At the RPBE ΔSCF on r2SCAN+rVV10 geometries level, an Al atom (bonded to 3 C, and to N of the surface) of intact adsorbed AlEt3 on TiN(111), with a full layer of NH in the places of the next N (coverage 1.08 per nm²) (remark: its lab check passed, but had no case like this; an idealized termination; its calibration, in a metal, may not carry over; the hole is probably overscreened in this small cell) shows an Al 2p3/2 binding energy (referenced to the Fermi level, calibrated to one measured line) of 72.48 eV. According to HSE06 ΔSCF on r2SCAN+rVV10 geometries, an Al atom (in AlClHO; bonded to O and Cl, and to 2 O of the surface) of the adsorbed product of the step O-AlCl2* + H2O → O-AlCl(OH)* + HCl (earlier: AlCl3 monomer binds at O-H and loses Cl as HCl) on hydroxylated hexagonal La2O3(0001) surface at a coverage of 10.0 OH nm⁻² (0.83 nm⁻² coverage) (remark: its lab check passed, but had no case like this; one of several forms of this termination; the surface is metastable, as it has a lower form; its calibration, in a metal, may not carry over; the product may have lower forms; a little less sure, as it converged slowly) has an Al 2p3/2 BE (vs. E_vac of the adsorbate-free surface, one-point calibration to experiment) of 77.44 eV. At the HSE06 ΔSCF on r2SCAN+rVV10 geometries level, a surface Al atom (bonded to 4 O; 2.4 Å below the adsorbate-free surface's top heavy atom) beside reacted InMe3 (split into C2H6In (on O) and CH3 (on Al)) on bare amorphous Al2O3 (coverage 0.90 per nm²) (remark: its lab check passed, but had no case like this; one small patch, and a learned potential made the glass; its calibration, in a metal, may not carry over; other products may be lower) shows an Al 2p3/2 BE (vs. E_vac of the adsorbate-free surface, one-point calibration to experiment) of 80.31 eV. According to r2SCAN ΔSCF on r2SCAN+rVV10 geometries, a surface Al atom (bonded to 3 N, and to F of the adsorbate; 0.2 Å below the adsorbate-free surface's top heavy atom; one of 2 alike) beside intact adsorbed hexafluoroacetylacetone (enol) on bare AlN(10-10) (coverage 1.08 per nm²) (remark: its lab check passed, but had no case like this; its calibration, in a metal, may not carry over; at best metastable, as a reacted form is lower) has an Al 2p3/2 BE (vs. E_vac of the adsorbate-free surface, one-point calibration to experiment) of 78.33 eV.